DFT results

Formula & Symmetry & System & Theory & Remark & Result \\
\hline
WO3 & P-42_1m, tetragonal & +1.5% (110) biaxial strain, out-of-plane dimension fixed & GGA-PBEsol & - & energy relative to the unstrained cell 6.595 meV/atom; mean in-plane stress, positive in tension 5.173 GPa \\
Sc6SeTe8 & P3m1, trigonal & - & rev-vdW-DF2 & doubtful: the gap is so narrow that the bands may be inverted & hole mass (harmonic mean over directions) 0.238 m_e \\
Mg4ZnCdO6 & C2, monoclinic & - & GGA-PBEsol & - & onset of strong absorption (10 per μm) 3.671 eV; reflectance at 589 nm 12.47 %; refractive index at 589 nm 2.092; extinction coefficient at 589 nm 0.000; refractive index at 193 nm 2.199; extinction coefficient at 193 nm 0.748 \\
Li3AgI4 & Pmm2, orthorhombic & - & r²SCAN & - & energy relative to the I-42m order 0.195 meV/atom \\